Relaxed structures from a DFT study of a free-standing 1.15 nm diameter [100] nanowire of Al3Hf (I4/mmm); D022 structure, 24 atoms per repeat

They can include metastable forms, forms that only their symmetry keeps from distorting, and reference structures, such as a clean host or a free molecule. Many lattices were held, and may come from another functional.

A wire (18 Al and 6 Hf atoms), relaxed in PBEsol:
24
Lattice="3.919 0 0 0 22.1 0 0 -11.05 19.1392" pbc="T F F"
Al 1.959 4.204 5.526
Al 0 6.118 5.512
Al 0 2.148 5.62
Al 1.959 7.92 5.554
Al 1.959 2.253 7.618
Hf 0 4.25 7.624
Hf 0 8.225 7.564
Hf 0 0.339 7.714
Al 1.959 6.198 7.714
Al 1.959 10.263 8.222
Al 1.959 0.433 9.74
Al 0 2.266 9.841
Al 1.959 4.198 9.794
Al 0 6.173 9.812
Al 1.959 8.079 9.812
Al 0 10.119 9.885
Hf 1.959 6.161 11.927
Hf 1.959 10.022 11.857
Hf 1.959 2.3 11.983
Al 0 4.195 12.103
Al 0 8.128 12.061
Al 1.959 8.198 14
Al 1.959 4.209 14.07
Al 0 6.201 14.116

A wire (18 Al and 6 Hf atoms), relaxed in r2SCAN:
24
Lattice="3.919 0 0 0 22.1 0 0 -11.05 19.1392" pbc="T F F"
Al 1.959 4.195 5.525
Al 0 6.105 5.51
Al 1.959 7.867 5.512
Al 0 2.143 5.612
Hf 0 8.253 7.531
Al 1.959 2.255 7.625
Hf 0 4.249 7.617
Hf 0 0.331 7.705
Al 1.959 6.206 7.713
Al 1.959 10.297 8.292
Al 1.959 0.44 9.744
Al 0 2.272 9.832
Al 1.959 4.202 9.785
Al 0 6.181 9.799
Al 1.959 8.077 9.797
Al 0 10.101 9.9
Hf 1.959 6.162 11.921
Hf 1.959 10.013 11.861
Hf 1.959 2.311 11.99
Al 0 4.202 12.119
Al 0 8.123 12.077
Al 1.959 8.201 14.011
Al 1.959 4.207 14.072
Al 0 6.206 14.118
